compound, space group, case, functional, remark, result
AgTiPt6, P4/mmm, -, r2SCAN meta-GGA, -, energy of formation -0.51 eV/atom
Sc2HfZr3Zn6, "I4mm, No. 107", (001) plane strained biaxially by +1%, DFT (PBEsol), -, volume 17.8 Å³/atom
ordered GaSe0.5S0.5, "Cm, No. 8", -3% [100] uniaxial strain, HSE06+D3, -, volume 25.1 Å³/atom
Zn3InAlSe6, "R3, No. 146", -, DFT (PBEsol), -, calculated smallest direct gap 1.275 eV
α-Sr2VO4, I4/mmm, -, r2SCAN+SOC, -, net moment 0.14 μB/atom
Pb7S6Te, "R-3m, No. 166", -, PET-MAD-S 1.6 (machine-learned potential), -, elastic constant C44 40.54 GPa; Poisson's ratio (Hill average) 0.291; longitudinal speed of sound in a polycrystal 3.414 km/s; transverse speed of sound in a polycrystal 1.854 km/s; elastic Debye temperature 203.1 K
CO2, "Pbcn, No. 60", 6 GPa, rVV10, doubtful, hole mass (harmonic mean over directions) 2.036 m_e
Sc2S3, Fddd, at 0.5 GPa, DFT (PBEsol), doubtful, mean electron mass 0.40 m_e
TlSr2BiO5, "Immm, No. 71", -, DFT (PBEsol), -, hole mass (harmonic mean over directions) 1.040 m_e
HfAuF6, "R-3, No. 148", -, DFT (PBEsol), doubtful: it relaxed to a cell whose proportions differ from the given one's by over 8%, energy of formation -2.49 eV/atom
Mo2N, "I41/amd, No. 141", sheared by +3.6% between the [110] and [001] axes, PBEsol+DMFT, -, largest lasting moment of a d shell in the paramagnet 0.136 μB; largest instantaneous moment of a d shell 1.735 μB; mass enhancement of the quasiparticles 1.148
CoNi7Si2Ge2, "Pm, No. 6", (010) plane strained biaxially by +1%, r2SCAN meta-GGA, -, longest distance from Ge to its first shell of neighbours 2.829 Å; strain normal to the (010) plane -1.027 %
La4SnAsTe2, "P2/m, No. 10", -, MACE-MPA-0 (machine-learned potential), -, bulk modulus 51 GPa
Nb2AuAl, "I4/mmm, No. 139", -, vdW-DF3-opt1, -, calculated band gap 0.00 eV
stillwellite-type PbBPO5, -, 1.5 GPa, DFT (PBEsol), -, calculated smallest direct gap 4.651 eV
Hf2Ta3Si4, "P21/c, No. 14", -, HSE12+SOC, -, density of states within about 0.4 eV of the Fermi level 0.256 states/eV per atom